Computed values

formula & symmetry & case & theory & result \\
\hline
PtGeO₃ & C2/c & - & DFT (r2SCAN) & crystal density 9.92 g/cc; signed distance to the hull of all other phases (positive above) 60 meV per atom; energy of cohesion 4.85 eV atom⁻¹; DOS at EF 0.10 per eV per atom \\
Zn₂CrS₄ & R3m & - & r2SCAN+rVV10 & crystal density 3.91 g/cc; signed distance to the hull of all other phases (positive above) 170 meV per atom; energy of cohesion 3.56 eV atom⁻¹; DOS at EF 0.35 per eV per atom \\
ScIn4N5 & F-43m & - & DFT (r2SCAN) & crystal density 4.76 g/cc; signed distance to the hull of all other phases (positive above) 305 meV per atom; energy of cohesion 3.97 eV atom⁻¹ \\
GaSnTaS₅ & P1 & spin-paired calculation & r2SCAN+rVV10 & crystal density 4.87 g/cc; energy of cohesion 4.60 eV atom⁻¹; DOS at EF 0.267 per eV per atom \\
Sn3GeTe4 & I-43m & - & r2SCAN+rVV10 & crystal density 6.42 g/cc; signed distance to the hull of all other phases (positive above) 23 meV per atom; energy of cohesion 3.27 eV atom⁻¹ \\
Sr₂TiVN₄ & P4mm & - & DFT (r2SCAN) & crystal density 4.83 g/cc; signed distance to the hull of all other phases (positive above) 74 meV per atom; energy of cohesion 5.44 eV atom⁻¹ \\
Ca4Nd4Cu3Al2O16 & I4/mmm & - & DFT (r2SCAN) & crystal density 5.71 g/cc; signed distance to the hull of all other phases (positive above) 85 meV per atom \\
CuSnOF₇ & P2₁/c & - & r2SCAN+rVV10 & crystal density 4.33 g/cc; signed distance to the hull of all other phases (positive above) 24 meV per atom; energy of cohesion 3.66 eV atom⁻¹; DOS at EF 0.34 per eV per atom \\
Sb₄As₂Te₃ & P6̄m2 & - & r2SCAN+rVV10 & crystal density 5.90 g/cc; signed distance to the hull of all other phases (positive above) 79 meV per atom; energy of cohesion 2.75 eV atom⁻¹; DOS at EF 0.09 per eV per atom \\
YCo₃B₂ & P6/mmm & - & DFT (r2SCAN) & crystal density 7.40 g/cc; signed distance to the hull of all other phases (positive above) 34 meV per atom; energy of cohesion 5.52 eV atom⁻¹; DOS at EF 0.32 per eV per atom \\
Zr₂CrB₂ & P4/mbm & - & DFT (r2SCAN) & crystal density 6.38 g/cc; energy of cohesion 5.98 eV atom⁻¹; DOS at EF 0.507 per eV per atom \\
HfC₂O₅ & P1 & - & r2SCAN+rVV10 & crystal density 4.71 g/cc; signed distance to the hull of all other phases (positive above) 100 meV per atom; energy of cohesion 6.67 eV atom⁻¹ \\